DFT results

We ran r²SCAN+rVV10 on the Cu₂PtFe(100) surface in I-4m2 (7.4 Å thick film) and found that its WF is 4.8 eV.
When a slab cut parallel to the (001) plane of Al₄MoTi (~12 Å thick ({001} of the parent tetragonal lattice), outermost Ti replaced by Cu) is calculated with HSE06, the WF is 4.6 eV.
We ran HSE06 on the (11-20) surface of V2PdAgS4 in P-3m1 (4.7 Å film) and found that its WF is 4.8 eV.
When the Ga₂Ni₂Sr(100) surface in P4/nmm (8.4 Å thick film) is calculated with r²SCAN, the WF is 3.5 eV.
When the In₂Ti₆O(111) surface in Fm-3m (9.5 Å thick film) is calculated with PBEsol, the WF is 4.5 eV.
We ran PBEsol on the AlCuNi(010) surface in Cmcm (17.6 Å thick film) and found that its WF is 4.7 eV.
We ran AM05 on a slab cut parallel to the (010) plane of Ag₃O₄ (thickness ≈ 9 Å, N substituted for the outermost O) and found that its WF is 5.4 eV.
We ran PBEsol on a slab cut parallel to the (010) plane of FeReP (thickness ≈ 8 Å, Co substituted for the outermost Fe) and found that its WF is 5.1 eV.
We ran rVV10 on the α2-AlTi₃(10-10) surface (9.9 Å thick film) and found that its WF is 3.7 eV.
We ran WC on the ScSrSb(100) surface in P4/nmm (4.5 Å thick film) and found that its WF is 1.5 eV.
We ran HSE06 on the Cu₃Ni(100) surface in I4/mmm (7.1 Å thick film) and found that its WF is 4.5 eV.
We ran PBEsol on a slab cut parallel to the (10-10) plane of Al₃CoLa₃Si₂ (thickness: approx. 12 Å, indexing: ordered cell) and found that its WF is 2.8 eV.
When a slab cut parallel to the (001) plane of Bi₂Pd₅Sr (thickness: approx. 12 Å, indexing: ordered cell, substitution: As for outermost Bi) is calculated with HSE06, the WF is 4.9 eV.
When the Al₄CuPt(001) surface in C2/m (7.0 Å thick film) is calculated with r²SCAN, the WF is 4.5 eV.
We ran HSE06 on the SnGaAu₄Sb₂(100) surface in I4/mmm (14.0 Å thick film) and found that its WF is 4.5 eV.
We ran LDA on the Al₄Cu₂Co(110) surface in C2/m (7.9 Å thick film) and found that its WF is 4.4 eV.
We ran optB88-vdW on the Z-phase CrNbN(110) surface (10.6 Å thick film) and found that its WF is 3.7 eV.
We ran r²SCAN on the GaTi₃(111) surface in Pm-3m (13.7 Å thick film) and found that its WF is 4.3 eV.
We ran BLYP on a slab cut parallel to the (001) plane of Al₂Ni₂Co (thickness: approx. 7 Å, indexing: ordered cell, substitution: Pt for outermost Ni) and found that its WF is 5.1 eV.
We ran r²SCAN on the RhRu₄Sc₅(110) surface in P4/mmm (9.0 Å thick film) and found that its WF is 4.0 eV.
When the Mn(0001) surface in P6₃/mmc (15.9 Å thick film) is calculated with LDA, the WF is 5.4 eV. In the lab, Mn (α, I-43m) shows a work function of 3.83 eV.
When the Al₄ZnIr₅(110) surface in P4/mmm (8.4 Å thick film) is calculated with r²SCAN, the WF is 5.1 eV.
When the GaHf₄GeC₂(11-20) surface in P-6m2 (6.5 Å thick film) is calculated with HISS, the WF is 3.3 eV.
We ran HISS on the CoTi(100) surface in Pnma (7.8 Å thick film) and found that its WF is 3.5 eV.